Computed values

The reaction HfCl4 → HfCl3* + Cl* at a full inhibitor layer of bis(dimethylamino)dimethylsilane (bound by SiMe2(NMe2)2 → SiC4H12N* + C2H6N*; 1.3 per nm²) on bare W(110) surface (surface cell area 1.48 nm², p = 10 Pa) was studied in transition-state theory on optB88-vdW//r2SCAN+rVV10 (remark: not checked against measurements; from a constrained structure, not a true saddle; the inhibitors move aside, over an unknown barrier; the product can fall back, so it assumes a further step that takes 1 s; the top may be a constrained point on the way into the layer; with estimated vibrations), where its log10 of the net turnover frequency in s⁻¹ at 150 °C, neglecting competing reactions equals -5.1, its log10 of the net turnover frequency in s⁻¹ at 250 °C, neglecting competing reactions equals -6.8 and its log10 of the net turnover frequency in s⁻¹ at 350 °C, neglecting competing reactions equals -8.0.
the gas-phase dissociative electron attachment e⁻ + La(iPrCp)2 → La(iPrCp) + iPrCp⁻ was studied in ωB97M-V//ωB97X-D3(BJ) (remark: not checked against measurements; a ground state's spin is unsure; spin-contaminated), where its thermodynamic energy threshold E_thr at 0 K equals 2.57 eV.
Within HSE06, an Al atom (bonded to 5 O at 1.80 to 1.91 Å; 5.5 Å into the amorphous Al2O3 from the interface) in a stack of Al2O3 on InP(001) with In termination (remark: one small model of the interface) is found to have a ground-state IAO charge of Al of 1.31 e.
Within ωB97M-V/C-PCM//B3LYP-D4, the oxidative attack of peracetic acid on the Ge–Si bond of GeH(SiH3)F–SiH3 (a cluster mimicking SiGe) in aqueous medium (reactants plus 3 explicit H2O, etchant conc. 1 M, multistep oxidative route) (remark: this method missed its lab check) is found to have a reactant-complex free energy at 25 °C, referenced to the free reactants of 27.5 kJ/mol, a free energy of TS1 with respect to the isolated reactants at 25 °C (Si–O formation with 3 H transfers) of 86.5 kJ/mol, a free energy ΔG_int at 25 °C of the reaction intermediate prior to bond scission relative to the free reactants of 81.9 kJ/mol, a Gibbs energy of the second transition state relative to the separated reactants (Ge-O forms, Ge-Si breaks, O-O breaks and H transfer, 25 °C) of 95.3 kJ/mol and a product-complex free energy at 25 °C, referenced to the free reactants of -428.8 kJ/mol.
MoOI2 on O-precovered Mo(110) (8.0 O/nm²) (supercell area of 1.12 nm²) was studied in r2SCAN+rVV10//rev-vdW-DF2 (remark: the same calculation in rev-vdW-DF2 missed its lab check on clean surfaces; the layer rearranges into a higher form than its reference, and a lower one may exist; an adsorbed state may be short-lived), where its ΔE_ads relative to the clean surface (positive = weaker adsorption) equals 1.77 eV.
Within HSE06 ΔSCF on r2SCAN+rVV10 geometries, a Cl atom (bonded to Al, and to Hf of the surface) of intact adsorbed AlCl3 on non-crystalline HfO2 carrying 6.7 OH per nm² of surface (coverage 0.84 × 10¹⁴ cm⁻²) (remark: not checked against measurements; one small patch, and a learned potential made the glass; a bond of the surface opens) is found to have a Cl 2p3/2 CLS vs. Al-bonded Cl in gas-phase AlCl3 of -2.66 eV.
Carbon in an interstitial position adjacent to a boron substitutional (C_i–B_Si) in diamond cubic silicon (Fd-3m, #227) (q = 0, S = 1/2, approximately C_2v symmetry) was studied in PBEsol on HSE06 geometries, where its total spin population on the B atoms equals 0.02 electrons, its total spin population on the C atoms equals 0.41 electrons and its total spin population on the Si atoms equals 0.57 electrons.
*SiHF2 → *SiF2 + *H on the Co/Si-terminated CoSi2(110) facet was studied in harmonic transition-state theory on RPBE//rev-vdW-DF2, where its log10(k1/s⁻¹), forward step, T = 200 °C equals 12.5, its log10(k1/s⁻¹), forward step, T = 300 °C equals 12.6, its log10(k1/s⁻¹), forward step, T = 400 °C equals 12.8 and its log10 of the reverse rate constant in s⁻¹ at 300 °C, per site at unit coverages equals 13.0.
A hydrogen-for-tellurium substitution (H_Te) in 2H-molybdenum ditelluride (P6_3/mmc, #194) was studied in HSE06 (remark: this method missed its lab check), where its maximum stable charge state equals 1 e and its lowest charge state that is stable equals -1 e.
Within rev-vdW-DF2, gaseous Co(C9H15O2)3 (C9H15O2 has SMILES CCCCC(C(C)=O)=C(C)[O-]) (from the crystal with space group P-1, 2 formula units per primitive cell) is found to have a total dipole moment of 1.24 D, a lowest ω_harm of 7 cm-1 and a mean bond length ⟨d(Co–O)⟩ of 1.876 Å.
Within rev-vdW-DF2, NH2 on F-precovered Ir(111) (13.6 F/nm²) (supercell area of 1.03 nm²) is found to have a shortest adsorbate-to-substrate N–Ir bond distance of 2.07 Å and an intra-adsorbate N–H bond length of 1.04 Å.
a polar o-phase (Pca21) ZrO2 (111) film with 10 layers of metal ions and vacuum on both sides (polarization along c, 1 OH⁻ adsorbed on the positive surface and 1 H⁺ on the negative surface per 46 Å² cell) was studied in r2SCAN+rVV10 (remark: not checked against measurements), where its average bond length of 2-fold coordinated O at the negative polar surface equals 2.01 Å, its mean Bader charge qB of oxygen with 2 cation neighbours at the negatively polarised face equals -1.28 e, its average bond length of 3-fold coordinated O at the negative polar surface equals 2.16 Å, its mean Bader charge qB of oxygen with 3 cation neighbours at the negatively polarised face equals -1.34 e, its average bond length of 4-fold coordinated O at the negative polar surface equals 2.19 Å and its mean Bader charge qB of oxygen with 4 cation neighbours at the negatively polarised face equals -1.34 e.
Oxygen in an interstitial position adjacent to oxygen in an interstitial position (O_i–O_i) in 4H-silicon carbide (4H polytype, charge +1, spin 1/2, about Cs symmetry, nucleus: C with 4 Si at 1.87 to 1.90 Å, 2.93 Å from the atom with the most spin, mean of 2 alike) was studied in r2SCAN on HSE06 geometries (remark: this charge is never the stable one), where its spin density integrated over the atom's Voronoi cell equals 0.023 electrons.
Within HSE06-D3(BJ)//r2SCAN+rVV10, an inhibitor layer of isopropanol (bound by iPrOH → C3H7O* + H*, opening a bond of the surface) on NH2/NH-terminated amorphous Si3N4 (4.3 NH2/nm², 4.3 NH/nm²) (surface cell area 1.16 nm²) (remark: r2SCAN+rVV10 missed its lab check on layers' densities and losses; one patch of a glass that a learned potential made; sensitive to the site; the slab has a lower form; this layer may not form) is found to have a stepwise reaction energy per added molecule for a coverage increase from 0 to 0.9 molecules/nm² of -1.83 eV.
An O atom (bonded to 2 Si at 1.62 Å with an angle of 139°; 4.4 Å into the amorphous SiO2 from the electrode's outer plane) in a stack of Mo(110)/a-SiO2/Mo(110) stack with 1.8 extra O atoms per nm² was studied in LAK ΔSCF on r2SCAN geometries (remark: atoms' shifts narrowly missed their lab check; one small model of the interface; the stack has a lower, rebuilt form; the oxide's binding energies are probably too high), where its XPS binding energy of O 1s with respect to the Fermi level, calibrated to a single experimental line equals 532.91 eV.
The reaction O-H* + acetone → O-(acetone·H)* on methylated a-SiO2 slab modeling SiOCH, bearing 2.8 Si-CH3 groups and 1.4 OH groups per nm² (surface cell area 1.45 nm², p = 10 Pa) was studied in transition-state theory on r2SCAN+rVV10 (remark: this method missed its lab check on sticking probabilities; one patch of a glass that a learned potential made; the product can fall back, so it assumes a further step that takes 1 s; the slab may have a lower form), where its log10 of the net turnover frequency in s⁻¹ at 150 °C, neglecting competing reactions equals -12.8, its log10 of the net turnover frequency in s⁻¹ at 250 °C, neglecting competing reactions equals -11.2, its log10 of the net turnover frequency in s⁻¹ at 350 °C, neglecting competing reactions equals -11.6 and its log10 of the net turnover frequency in s⁻¹ at 450 °C, neglecting competing reactions equals -12.0.